Computed values

Calculations on AuICl [I-42d] with rev-vdW-DF2 yield a theoretical density of 6.59 g cm⁻³ and a decomposition energy ΔE_d (compound minus competing phases) of 9 meV atom⁻¹.
Calculations on BaO₂ [Cmcm] with r2SCAN+rVV10 yield a net spin moment of 0.00 μB per atom.
Calculations on CsUS₃ [Pm-3m] with r2SCAN+rVV10 yield a formation enthalpy of -1.67 eV per atom.
Calculations on NiMnTi₂O₆ [P1] with r2SCAN+U yield a formation enthalpy of -2.62 eV per atom.
Calculations on cubic Rb₂KScF₆ with hybrid DFT (HSE06) yield a formation enthalpy of -3.44 eV per atom.
Calculations on Cs2Rh3Nb3Te12 [P1] (no spin) with r2SCAN+rVV10 yield a formation enthalpy of -0.64 eV per atom.
With r2SCAN+rVV10, we obtain for CsPt₂Hg₂ [I4/mmm] a formation enthalpy of -0.04 eV per atom.
With r2SCAN+rVV10, we obtain for La₂PdAs₂ [P6₃/mmc] a theoretical density of 7.06 g cm⁻³, a decomposition energy ΔE_d (compound minus competing phases) of 3 meV atom⁻¹, an E_coh of 5.38 eV per atom and a total density of states (TDOS) at E_F of 0.13 per eV per atom.
Calculations on MgZnBe2Se4 [Pm] with r2SCANh yield a calculated band gap of 3.63 eV.
Calculations on Rb2PaWO6 [I4/mmm] with r2SCAN+U yield a net spin moment of 0.00 μB per atom.
Calculations on CsRbAu2 [Fm-3m] with r2SCAN+rVV10 yield a net spin moment of 0.00 μB per atom.
Calculations on Ba₃AlS₄Cl [Pnma] with r2SCAN+rVV10 yield a theoretical density of 4.06 g cm⁻³, a decomposition energy ΔE_d (compound minus competing phases) of -37 meV atom⁻¹ and an E_coh of 5.01 eV per atom.
Calculations on Fe₂OsO₆ [P-31m] with r2SCAN+U yield a theoretical density of 7.21 g cm⁻³, a decomposition energy ΔE_d (compound minus competing phases) of 35 meV atom⁻¹ and a total density of states (TDOS) at E_F of 0.13 per eV per atom.
When CsNO3 (α) is measured, the density is 3.685 g/cm³ (293 K). Calculations on CsNO₃ [P6₃/mmc] with DFT (r2SCAN) yield a theoretical density of 3.39 g cm⁻³, a decomposition energy ΔE_d (compound minus competing phases) of 29 meV atom⁻¹ and an E_coh of 3.84 eV per atom.
Measurements on MgBr2 (P-3m1) find a band gap of 8.2 eV. With hybrid DFT (HSE06), we obtain for CdI2-type MgBr₂ [P-3m1] a calculated smallest valence-to-conduction band separation at the same k-point of 5.60 eV.
Calculations on Mo₃Se₂S₄ [Cmcm] with DFT (r2SCAN) yield a −ΔE_rxn for O₂ uptake of 4.11 eV per molecule and an O₂ uptake by weight in the first reaction step of 7.7 %.
Calculations on Pa₂Ag [R-3m] with optB86b-vdW yield a formation enthalpy of 0.13 eV per atom.
With r2SCAN+rVV10, we obtain for GaAl₃As₄ [I-42m] a theoretical density of 4.12 g cm⁻³ and an E_coh of 3.88 eV per atom.
In the lab, MnCoP (Pnma) shows a saturation moment per atom of 1 μB (approximate). Calculations on MnCoP [P4/nmm] with DFT (r2SCAN) yield a maximum magnetic moment on an individual atom of 3.43 Bohr magnetons, a J_s of 0.00 T, a magnitude of the spin polarization at the Fermi level of 0.0 % and an energy advantage of parallel spin alignment over the best alternative arrangement of -48 meV per magnetic atom.
Calculations on PaO₂F [P2₁/c] with hybrid DFT (HSE06) yield a calculated band gap of 4.82 eV.
With DFT (r2SCAN), we obtain for Th₆Mn₂₃ [Fm-3m] a maximum magnetic moment on an individual atom of 3.82 Bohr magnetons, a J_s of 0.65 T, a magnitude of the spin polarization at the Fermi level of 2 % and an energy advantage of parallel spin alignment over the best alternative arrangement of -238 meV per magnetic atom.
Calculations on CsAgBr₂ [Cmcm] with r2SCAN+rVV10 yield a net spin moment of 0.00 μB per atom.
Calculations on Zr₂Ni₆Zn [C2/m] with DFT (r2SCAN) yield a net spin moment of 0.00 μB per atom.
Calculations on Rb₂MnBr₅ [P4/mmm] with r2SCAN+U yield a theoretical density of 3.65 g cm⁻³.